Simulation summary

When N2 Pt1 (space group No. 205) is calculated with derived from G0W0@HSE06, the widening of HSE06's gap by G0W0 is 0.04 eV.
When K2TlBi2F10 (space group Pmmm) (start: HSE06) is calculated with derived from G0W0@HSE06, the widening of HSE06's gap by G0W0 is 2.08 eV.
We ran derived from G0W0@HSE06 on F15 N1 O22 S5 Zr6 (space group No. 1) (start: HSE06) and found that its widening of HSE06's gap by G0W0 is 3.39 eV.
We ran derived from G0W0@HSE06 on TlAgF4 (space group I41/a) and found that its widening of HSE06's gap by G0W0 is 1.45 eV.
We ran derived from G0W0@HSE06 on Bi1 Cd2 K3 O6 (space group No. 12) and found that its widening of HSE06's gap by G0W0 is 0.87 eV.
When NaInO2 (space group R-3m) is calculated with derived from G0W0@HSE06, the widening of HSE06's gap by G0W0 is 1.09 eV.
When As2 In1 K3 (space group No. 72) (start: HSE06) is calculated with derived from G0W0@HSE06, the widening of HSE06's gap by G0W0 is 0.42 eV.
We ran derived from G0W0@HSE06 on F2 Na15 O18 Re1 Sn4 (space group No. 3) (start: HSE06) and found that its widening of HSE06's gap by G0W0 is 1.72 eV.
When Cs4 S5 V1 (space group No. 12) (start: HSE06) is calculated with derived from G0W0@HSE06, the widening of HSE06's gap by G0W0 is 1.12 eV.
When Sn3As8 (space group I213) (start: HSE06) is calculated with derived from G0W0@HSE06, the widening of HSE06's gap by G0W0 is 0.36 eV.
When CdZnTe2 (space group P-4m2) is calculated with derived from G0W0@HSE06, the widening of HSE06's gap by G0W0 is 0.41 eV.
We ran derived from G0W0@HSE06 on ordered Rb0.5K0.5S (space group No. 189) and found that its widening of HSE06's gap by G0W0 is 1.82 eV.
We ran derived from G0W0@HSE06 on K4 O4 Pb1 (space group No. 2) (start: HSE06) and found that its widening of HSE06's gap by G0W0 is 1.36 eV.
We ran derived from G0W0@HSE06 on B2 S3 (space group No. 199) and found that its widening of HSE06's gap by G0W0 is 1.04 eV.
We ran derived from G0W0@HSE06 on H2 Na2 O1 Zn1 (space group No. 36) and found that its widening of HSE06's gap by G0W0 is 1.46 eV.
We ran derived from G0W0@HSE06 on Cl12 Cs1 Ga3 Te8 (space group No. 6) (start: HSE06) and found that its widening of HSE06's gap by G0W0 is 0.99 eV.
We ran derived from G0W0@HSE06 on wurtzite ZnTe and found that its widening of HSE06's gap by G0W0 is 0.46 eV.
When As14 Cs8 Mo1 O4 (space group No. 5) (start: HSE06) is calculated with derived from G0W0@HSE06, the widening of HSE06's gap by G0W0 is 0.75 eV.
We ran derived from spin-polarised G0W0@HSE06 on Ag3 F6 Mn1 N1 O3 (space group No. 1) (start: HSE06) and found that its widening of HSE06's gap by G0W0 is 1.58 eV.
We ran derived from G0W0@HSE06 on In3As5O12 (space group I-43m) (start: HSE06) and found that its widening of HSE06's gap by G0W0 is 0.94 eV.
When tetragonal scheelite BiVO4 is calculated with derived from G0W0@HSE06, the widening of HSE06's gap by G0W0 is 0.37 eV.
We ran derived from G0W0@HSE06 on Rb3SeS2 (space group P-62m) and found that its widening of HSE06's gap by G0W0 is 1.59 eV.